## a free-standing (010) film of 4 cation layers cut from polar orthorhombic (Pca21) Hf0.5Zr0.5O2, polar axis c, Hf and Zr in alternate planes, bare
PBEsol on r²SCAN+rVV10 geometries results
remark: not checked against measurements
surface energy (mean of both faces): 1.79 J/m²
energy relative to the bulk monoclinic (P21/c) phase: 796.3 meV per cation
energy of the crystal that it was cut from relative to the bulk monoclinic (P21/c) phase: 55.2 meV per cation
magnitude of the difference between its faces' vacuum levels: 0.00 eV